DFT results

According to HSE06, CsCl-type RhIn [Pm-3m] has a density of states N(E) averaged over approximately EF ± 0.4 eV of 0.403 states/eV per atom. At the PBEsol level, a neutral strontium vacancy defect (Vac_Sr) in SrZn₂AlSi [I4mm, no. 107] (calculated in a cell of 25 atoms) shows a density of states N(E) averaged over approximately EF ± 0.4 eV of 0.294 states/eV per atom. At the HSE06 level, Ta₂Fe₃Ga [P6₃/mmc, no. 194] shows a density of states N(E) averaged over approximately EF ± 0.4 eV of 0.617 states/eV per atom, a spin polarisation near the Fermi level of 33.53 % and a largest local spin magnetic moment μ_spin of 2.720 μB. At the r2SCAN+rVV10 level, RuNi₅ [Pmmn, no. 59] shows a density of states N(E) averaged over approximately EF ± 0.4 eV of 0.961 states/eV per atom, a spin polarisation near the Fermi level of -47.21 % and a largest local spin magnetic moment μ_spin of 1.576 μB. According to r2SCAN+SOC, NiAs-type IrSb has a density of states N(E) averaged over approximately EF ± 0.4 eV of 0.483 states/eV per atom. According to LDA, D019 WIr₃ has a density of states N(E) averaged over approximately EF ± 0.4 eV of 0.572 states/eV per atom. At the PBEsol level, zirconium on the vanadium site (Zr_V) in TaVSi₂As₂ [P4mm, no. 99] (1 out of 4) shows a density of states N(E) averaged over approximately EF ± 0.4 eV of 0.289 states/eV per atom. At the r2SCAN level, a neutral platinum-on-indium antisite (Pt_In) in WPt₉In₂ [P4/mmm, no. 123] (calculated in a cell of 24 atoms) shows a density of states N(E) averaged over approximately EF ± 0.4 eV of 0.643 states/eV per atom. At the r2SCAN+SOC level, CaPd3Bi [Imma] shows a density of states N(E) averaged over approximately EF ± 0.4 eV of 0.441 states/eV per atom. According to r2SCAN, HfRh6SiP3 [P-6] has a density of states N(E) averaged over approximately EF ± 0.4 eV of 0.430 states/eV per atom. According to HSEsol, Ta₄WCr [P4/mmm, no. 123] has a density of states N(E) averaged over approximately EF ± 0.4 eV of 0.851 states/eV per atom. According to mBEEF, USSe [Pnma, no. 62] has a density of states N(E) averaged over approximately EF ± 0.4 eV of 0.886 states/eV per atom, a spin polarisation near the Fermi level of 97.90 % and a largest local spin magnetic moment μ_spin of 2.077 μB. According to HSEsol, ordered Ta₀.₅Nb₀.₅As₀.₁₂₅P₀.₈₇₅ [Cm, no. 8] has a density of states N(E) averaged over approximately EF ± 0.4 eV of 0.131 states/eV per atom. At the r2SCAN level, Ti₂MoCoIr₂Si₃ [Amm2, no. 38] shows a density of states N(E) averaged over approximately EF ± 0.4 eV of 0.667 states/eV per atom and an E_mix (ref. Ti₂MoCo₃Si₃ and Ti₂MoIr₃Si₃, both Amm2) of -3.306 meV/atom. According to r2SCAN, Cr₄Fe [I4/m, no. 87] has a density of states N(E) averaged over approximately EF ± 0.4 eV of 0.839 states/eV per atom, a spin polarisation near the Fermi level of 30.29 % and a largest local spin magnetic moment μ_spin of 2.400 μB. At the r2SCAN+rVV10 level, Y₂Ir₃NiAl₄ [P4̄m2, no. 115] shows a density of states N(E) averaged over approximately EF ± 0.4 eV of 0.516 states/eV per atom. According to r2SCAN, a neutral platinum vacancy defect (Vac_Pt) (next to 4 Mg and 8 Pt) in MgPt₆Sn [P4/mmm, no. 123] (calculated in a cell of 32 atoms) has a density of states N(E) averaged over approximately EF ± 0.4 eV of 0.608 states/eV per atom. According to HSE06, a neutral gold-on-magnesium antisite (Au_Mg) in Ca₃Mg₂Au₃ [P6₃/mcm, no. 193] (calculated in a cell of 32 atoms) has a density of states N(E) averaged over approximately EF ± 0.4 eV of 0.443 states/eV per atom. According to r2SCAN+rVV10, a neutral tungsten vacancy defect (Vac_W) in WNi₂ [P6/mmm, no. 191] (calculated in a cell of 36 atoms) has a density of states N(E) averaged over approximately EF ± 0.4 eV of 1.059 states/eV per atom. According to HSE06, palladium on the nickel site (Pd_Ni) in FeNiAu₂ [P4mm, no. 99] (1 out of 8) has a density of states N(E) averaged over approximately EF ± 0.4 eV of 0.307 states/eV per atom, a spin polarisation near the Fermi level of -29.43 %, a total spin magnetic moment of the cell of 32.01 μB and a largest local spin magnetic moment μ_spin of 3.444 μB. At the r2SCAN level, aluminum on the zinc site (Al_Zn) (4-fold site) in Ba₃Zn₄Si₄ [C2/m, no. 12] (1 out of 12) shows a density of states N(E) averaged over approximately EF ± 0.4 eV of 0.306 states/eV per atom. At the LDA level, Y3RhPd2Sn3 [P31m] shows a density of states N(E) averaged over approximately EF ± 0.4 eV of 0.431 states/eV per atom. At the r2SCAN level, iron on the platinum site (Fe_Pt) (site 2 of 4) in Zr₂NbPt₉ [P4/mmm, no. 123] (1 out of 18) (remark: doubtful: the average over energy may be far from the value at the Fermi level itself, and can even change the other way) shows a density of states N(E) averaged over approximately EF ± 0.4 eV of 0.412 states/eV per atom. According to r2SCAN, Y₂Rh₃PdIn₂ [P3m1, no. 156] has a density of states N(E) averaged over approximately EF ± 0.4 eV of 0.576 states/eV per atom. At the MS-B86bl level, In substituting for Mg in BaMgAl3 [I-4m2] (1 in 9) shows a density of states N(E) averaged over approximately EF ± 0.4 eV of 0.321 states/eV per atom. According to r2SCAN, Sn₂In₃AuS₈ [R3m, no. 160] has a density of states N(E) averaged over approximately EF ± 0.4 eV of 0.092 states/eV per atom. According to PBEsol, Ca₃La₂ [R3̄m, no. 166] has a density of states N(E) averaged over approximately EF ± 0.4 eV of 1.388 states/eV per atom. According to r2SCAN, Sr₈Ir₄CoPt₃ [R3m, no. 160] has a density of states N(E) averaged over approximately EF ± 0.4 eV of 0.586 states/eV per atom, a spin polarisation near the Fermi level of -11.33 % and a largest local spin magnetic moment μ_spin of 1.759 μB. At the optPBE-vdW level, indium on the germanium site (In_Ge) (site 7 of 10) in Ge₅SiC [Imm2, no. 44] (5% In substitution) shows a density of states N(E) averaged over approximately EF ± 0.4 eV of 0.148 states/eV per atom. According to vdW-DF-cx, a neutral Mg-on-Nb antisite in MgNbZn2 [P4/mmm] (32-atom cell) has a density of states N(E) averaged over approximately EF ± 0.4 eV of 0.346 states/eV per atom. At the PBEsol level, CaCu₄Al₈ [I4/mmm, no. 139] shows a density of states N(E) averaged over approximately EF ± 0.4 eV of 0.234 states/eV per atom. According to r2SCAN+rVV10, Ti₆PtNiSi₈ [Pm, no. 6] has a density of states N(E) averaged over approximately EF ± 0.4 eV of 0.557 states/eV per atom.